DFT results

C₆H₁₅N₃O₇ (P2₁, #4)
functional: HSE06+D3(BJ)
computed band gap: 5.84 eV

CrFePt₂ (Pmma, #51)
functional: GGA-PBEsol
remark: doubtful
density of states within about 0.4 eV of the Fermi level: 1.003 states/eV per atom
spin polarisation near the Fermi level: -9.55 %
largest spin moment on one atom: 2.564 μB
energy relative to the Pmm2 order: -16.35 meV/atom